With DFT-r2SCAN, we obtain for Ca₃MgC₈ [Immm] a conduction-band effective mass of 0.48 m_0. Calculations on CuGa₃Sb₂Se₂ [P4̄m2] with PET-OMat-S (machine-learned potential) yield an isotropic shear modulus μ (Hill approximation) of 26.30 GPa, a Hill-averaged Young's modulus of 67.16 GPa, a C11 of 95.22 GPa, a C12 of 20.25 GPa, a C13 of 38.30 GPa and a C33 of 68.03 GPa. Calculations on InAl4N5 [Imm2] (-1% biaxial strain in the (001) plane) with DFT-r2SCAN yield a volume of 11.2 Å3/atom. With evGW0@r²SCAN, we obtain for Ag₂POF₅ [Imm2] (on the lattice of Ag2AsOF5) a theoretical minimum vertical band gap of 5.613 eV. With DFT-PBEsol, we obtain for YLuO₂H₂ [P4̄m2] a K_0 of 139 GPa. Calculations on Ca5VO6 [C2/m] (+2% uniaxial strain along [010]) with DFT-HSE06 (remark: not the ground state) yield a net magnetization of 0.25 μB per atom. Calculations on K₂NbBiO₆ [Fm3̄m] with GW (G0W0@r²SCAN) yield a theoretical energy band gap of 1.94 eV. Calculations on HfSi₄C₃Ge₂ [Cm] with PET-OMAD-S (machine-learned potential) yield a lowest optical-branch frequency at the BZ center (negative for an imaginary mode) of 60.50 1/cm. Calculations on CsTlIn₂Br₄ [P2/m] with DFT-PBEsol yield a theoretical energy band gap of 1.85 eV. With PET-OMat-S (machine-learned potential), we obtain for rhombohedral lithium niobate [R3c] (+2% biaxial strain in the (0001) plane) an E(ε) − E(0) of 5.264 meV atom⁻¹ and a mean biaxial stress (tension positive) of 3.600 GPa. Calculations on Ta₂Ti₂MoP₅ [P6̄m2] with AM05 yield a volume of 14.9 Å3/atom. Calculations on SrCuRuGe₂ [I4̄m2] with DFT-HSE06 yield a K_0 of 63 GPa. With r²SCAN+SOC, we obtain for YbHgSn [P63mc] a volume of 25.4 Å3/atom. Calculations on HfPtGa [P6̄m2] with DFT-HSE06 yield a DOS near E_F (about ±0.4 eV) of 0.502 states/eV per atom and a highest Γ-point phonon frequency of the simulation cell of 244.2 1/cm. Calculations on HfIrRh2 [P4/mmm] with DFT-HSE06 (remark: doubtful: it includes the strain energy of another functional's geometry) yield a formation enthalpy of -0.92 eV/atom. Calculations on In3GaPAs3 [R3m] with DFT-PBEsol yield a lattice parameter along the a axis of 4.191 angstrom, a c of 41.27 angstrom, a mass per unit volume of 5.314 g/cm3 and an average nearest-neighbor distance ⟨d_NN⟩ of 2.545 angstrom. With M06-SX, we obtain for hafnium monosulfide [I4₁md] a theoretical energy band gap of 0.42 eV. Calculations on TaGeSi [Fdd2] (on the lattice of MoGeSi) with DFT-r2SCAN yield an electron-phonon coupling strength λ of 0.443 and an electron mean free path at 300 K of 7.886 nm. With CAM-B3LYP, we obtain for In₄BiSb₃ [P4̄3m] (+1.6% uniaxial strain along [001]) a theoretical energy band gap of 1.60 eV. With r²SCAN+D3(BJ)-ATM, we obtain for Ag2SiS3 [Cc] (-3% uniaxial strain along [010]) an average electronic part of the relative permittivity of 6.290 and an isotropically averaged refractive index n(λ → ∞) of 2.508. With LAK, we obtain for Ba₂CaSi₆ [R3̄] (remark: doubtful: it includes the strain energy of another functional's geometry) a mixing enthalpy with respect to P3̄m1 BaSi₂ and P3̄m1 CaSi₂ of 17.23 meV atom⁻¹. Calculations on InAl3P4 [Pmm2] (on the lattice of InAl3As4) with DFT-HSE06 yield a theoretical energy band gap of 2.33 eV. In experiments on ScBO3 (R-3c), a = 4.75, c = 15.27 Å (calcite type) and the density is 3.45 g/cm³ (calcite type). Calculations on calcite-type scandium borate [R3̄c] with DFT-PBEsol yield a lattice parameter along the a axis of 4.765 angstrom, a c of 15.22 angstrom, a mass per unit volume of 3.455 g/cm3 and an average nearest-neighbor distance ⟨d_NN⟩ of 1.531 angstrom. With N12, we obtain for Ta3Sn [P4/mmm] a DOS near E_F (about ±0.2 eV) of 0.844 states/eV per atom and an average Fermi velocity of 3.103 10⁵ m/s. Calculations on Sr₂Ca₂Ru₄SiGe₃ [I4mm] with PET-OMAD-S (machine-learned potential) yield a speed of sound (shear waves, polycrystal) of 2.493 km s⁻¹ and a Debye characteristic temperature from elastic data of 297.1 K. Calculations on Zr₂PdN [R3m] with DFT-r2SCAN yield a phonon resistivity ρ_ph perpendicular to c at T = 300 K of 50.88 μΩ cm, a phonon-limited electrical resistivity ρ_c at 300 K of 202.3 μΩ cm, an electron-phonon coupling strength λ of 0.624 and an electron mean free path at 300 K of 2.537 nm. With PET-OMAD-S (machine-learned potential), we obtain for AuGeAs [P3m1] a lowest optical-branch frequency at the BZ center (negative for an imaginary mode) of 111.3 1/cm. Calculations on MoSn₂S₆ [R3̄] with rVV10 yield a C44 of 12.53 GPa and a Hill-averaged Poisson ratio of 0.262. With DFT-r2SCAN, we obtain for In3GaAl2N6 [P3m1] (-2.4% biaxial strain in the (0001) plane) a volume of 12.7 Å3/atom. Calculations on K₂MgZnAs₂ [P4̄m2] with DFT-PBEsol yield a K_0 of 29 GPa. Calculations on NiAl3 [C2/m] (+2% uniaxial strain along [100]) with vdW-DF2 (remark: doubtful: it relaxed to a cell whose proportions differ from the given one's by over 8%) yield a volume of 14.9 Å3/atom. Calculations on Mg2SSe [I41/amd] (at 2 GPa) with SevenNet-l3i5 (machine-learned potential) yield a lowest optical-branch frequency at the BZ center (negative for an imaginary mode) of 81.76 1/cm.